We ran harmonic transition-state theory on RPBE//rev-vdW-DF2 on the reaction HI* → H* + I* on Mo(110) precovered with 1.7 PhEt per nm² (1.75 nm² cell, PhEt: ethylbenzene) (remark: the search may have missed a lower arrangement of the layer; the saddle is mainly another motion than the bond's breaking) and found that its log10 of the forward rate constant in s⁻¹ (200 °C) is 12.3, its log10 of the forward rate constant in s⁻¹ (300 °C) is 12.3, its log10 of the forward rate constant in s⁻¹ (400 °C) is 12.4 and its log10 of the backward rate constant in s⁻¹ (300 °C, per site at unit coverages) is -9.4. When the reaction SiClI* → SiCl* + I* on Mo/Si-terminated tetragonal MoSi2(110) is calculated with harmonic transition-state theory on r2SCAN+rVV10//rev-vdW-DF2 (remark: the same calculation in rev-vdW-DF2 missed its lab check on barriers; no saddle, as the path falls straight to the products), the log10 of the forward rate constant in s⁻¹ (200 °C) is 11.4, the log10 of the forward rate constant in s⁻¹ (300 °C) is 11.6, the log10 of the forward rate constant in s⁻¹ (400 °C) is 11.8 and the log10 of the backward rate constant in s⁻¹ (300 °C, per site at unit coverages) is 8.4.